Crystal	System	Method	Remark	C 1s binding energy (referenced to the vacuum level of the adsorbate-free surface, calibrated to one measured line) [eV]
a-SiO2 (4.1 Si-CH3/nm²)	C atom (in C3H6O2; bonded to 3 H and C) of reacted EtCOOH (turned into C4H9O2 (with CH3 from the slab, on Si)), at a coverage of 0.69/nm²	HSE06 ΔSCF on r2SCAN+rVV10 geometries	its lab check passed, but had no case like this; one small patch, and a learned potential made the glass; other products may be lower	289.82